First-principles data

crystal; space group; theory; theoretical band gap [eV]
BiBr2Cl; C2/m; HSE06 hybrid DFT; 3.6